Bi1 Mn1 O5 P1 (#14) was studied in r2SCAN+U, where its C44 equals 49.0 GPa, its C55 equals 53.0 GPa, its C66 equals 27.7 GPa, its C15 equals -1.3 GPa, its C25 equals -2.7 GPa and its C35 equals -11.4 GPa.
Al1 Y4 Zn3 (#47) was studied in r²SCAN, where its C44 equals 25.0 GPa, its C55 equals 57.0 GPa and its C66 equals 58.3 GPa.
In4 Sc4 Y5 (#87) was studied in r²SCAN (remark: elastically unstable), where its C16 equals 14.8 GPa.
Within r²SCAN, Ba1 Co1 Ge2 Ru1 (#119) is found to have a C11 of 145 GPa, a C12 of 56.6 GPa, a C13 of 44.1 GPa, a C33 of 64.2 GPa, a C44 of 50.5 GPa and a C66 of 60.9 GPa.
Within r²SCAN, Nb1 O6 Ta2 (#136) is found to have a C11 of 339 GPa, a C12 of 250 GPa, a C13 of 156 GPa, a C33 of 421 GPa, a C44 of 101 GPa and a C66 of 268 GPa.
Co1 Fe1 Si2 (#8) was studied in r²SCAN, where its C44 equals 118 GPa, its C55 equals 148 GPa, its C66 equals 147 GPa, its C15 equals -22.5 GPa, its C25 equals -9.8 GPa and its C35 equals -6.8 GPa.
Ge4 La2 Pt1 Rh1 (#38) was studied in r²SCAN, where its C11 equals 165 GPa, its C12 equals 68.8 GPa, its C13 equals 97.2 GPa, its C22 equals 155 GPa, its C23 equals 70.8 GPa and its C33 equals 175 GPa.
Al2 Er1 Ge2 (#164) was studied in r²SCAN, where its C11 equals 123 GPa, its C12 equals 58.0 GPa, its C13 equals 55.1 GPa, its C33 equals 139 GPa, its C44 equals 59.4 GPa and its C14 equals 17.0 GPa.
Mg1 Mn1 O7 P2 (#2) was studied in r2SCAN+U, where its C44 equals 47.2 GPa, its C55 equals 81.1 GPa, its C66 equals 74.4 GPa, its C14 equals 1.3 GPa, its C15 equals 6.5 GPa and its C16 equals -3.4 GPa.
C30H32N2O2S2Si2 (P-1) was studied in r2SCAN+rVV10, where its C11 equals 17.6 GPa, its C12 equals 9.2 GPa, its C13 equals 11.3 GPa, its C22 equals 21.6 GPa, its C23 equals 6.6 GPa and its C33 equals 13.4 GPa.
Within r²SCAN, Al1 Ir1 Si1 (#31) is found to have a C44 of 96.1 GPa, a C55 of 120 GPa and a C66 of 68.7 GPa.
Co1 Ga6 La2 (#225) was studied in r²SCAN, where its C11 equals 163 GPa, its C12 equals 34.4 GPa and its C44 equals 32.4 GPa.
Hf1 Sn1 (#198) was studied in r²SCAN (remark: elastically unstable), where its C11 equals 189 GPa, its C12 equals 67.4 GPa and its C44 equals -5.1 GPa.
InBi3 (C222) was studied in r2SCAN+rVV10, where its C11 equals 100 GPa, its C12 equals 30.6 GPa, its C13 equals 30.7 GPa, its C22 equals 64.9 GPa, its C23 equals 48.3 GPa and its C33 equals 74.2 GPa.
Y3AuSe2 (Immm) was studied in r2SCAN+rVV10, where its C11 equals 129 GPa, its C12 equals 27.3 GPa, its C13 equals 74.0 GPa, its C22 equals 173 GPa, its C23 equals 32.6 GPa and its C33 equals 125 GPa.
Ti6CrSb2 (P-62m) was studied in r²SCAN, where its C11 equals 191 GPa, its C12 equals 103 GPa, its C13 equals 73.0 GPa, its C33 equals 133 GPa and its C44 equals 80.1 GPa.
CaMgIr (Pnma) was studied in r²SCAN, where its C11 equals 116 GPa, its C12 equals 53.3 GPa, its C13 equals 45.2 GPa, its C22 equals 106 GPa, its C23 equals 62.8 GPa and its C33 equals 120 GPa.
Within r²SCAN, B2 Ca1 O5 Sr1 (#61) is found to have a C44 of 31.1 GPa, a C55 of 25.6 GPa and a C66 of 46.1 GPa.
foordite SnNb2O6 was studied in r²SCAN, where its C11 equals 199 GPa, its C12 equals 85.1 GPa, its C13 equals 65.2 GPa, its C22 equals 201 GPa, its C23 equals 80.8 GPa and its C33 equals 187 GPa.
La1 Mn2 O7 Sr2 (#139) was studied in r2SCAN+U, where its C11 equals 271 GPa, its C12 equals 92.1 GPa, its C13 equals 94.0 GPa, its C33 equals 277 GPa, its C44 equals 82.4 GPa and its C66 equals 93.3 GPa.
Bi2CoMnO6 (C2/c) was studied in r2SCAN+U, where its C46 equals -9.2 GPa.
Within r²SCAN, Fe1 Nb1 Rh6 (#123) is found to have a C11 of 469 GPa, a C12 of 112 GPa, a C13 of 195 GPa, a C33 of 391 GPa, a C44 of 183 GPa and a C66 of 94.3 GPa.
Within r²SCAN, Cu3 Te4 Zn1 (#215) is found to have a C11 of 44.4 GPa, a C12 of 34.2 GPa and a C44 of 15.0 GPa.
F6 Nb1 V1 (#2) was studied in r2SCAN+U, where its C44 equals 36.1 GPa, its C55 equals 29.3 GPa, its C66 equals 27.2 GPa, its C14 equals -17.8 GPa, its C15 equals 3.7 GPa and its C16 equals 1.1 GPa.
Within r²SCAN, La1 Ni1 Zn2 (#63) is found to have a C44 of 37.0 GPa, a C55 of 65.2 GPa and a C66 of 21.5 GPa.
Au2 Ga3 Mg3 (#63) was studied in r²SCAN, where its C44 equals 31.0 GPa, its C55 equals 22.2 GPa and its C66 equals 18.0 GPa.
Zr3Ge (P42/n) was studied in r²SCAN, where its C11 equals 194 GPa, its C12 equals 83.4 GPa, its C13 equals 69.7 GPa, its C33 equals 207 GPa, its C44 equals 49.9 GPa and its C66 equals 63.2 GPa.
Ag2 O7 W2 (#2) was studied in r²SCAN, where its C11 equals 166 GPa, its C12 equals 39.6 GPa, its C13 equals 62.6 GPa, its C22 equals 75.0 GPa, its C23 equals 60.4 GPa and its C33 equals 115 GPa.
Mn1 Na2 O8 S2 (#15) was studied in r2SCAN+U, where its C44 equals 27.4 GPa, its C55 equals 24.2 GPa, its C66 equals 36.5 GPa, its C15 equals 12.6 GPa, its C25 equals 3.6 GPa and its C35 equals 10.5 GPa.
Pd5 Sb1 Y1 (#123) was studied in r²SCAN, where its C11 equals 181 GPa, its C12 equals 107 GPa, its C13 equals 115 GPa, its C33 equals 185 GPa, its C44 equals 61.6 GPa and its C66 equals 45.9 GPa.
Within r2SCAN+rVV10, As2 F12 Pd1 (#2) is found to have a C11 of 47.7 GPa, a C12 of 13.5 GPa, a C13 of 17.2 GPa, a C22 of 61.1 GPa, a C23 of 20.1 GPa and a C33 of 42.3 GPa.
Within r2SCAN+U, Ca2 Ni1 O6 Rh1 (#12) is found to have a C46 of -10.0 GPa.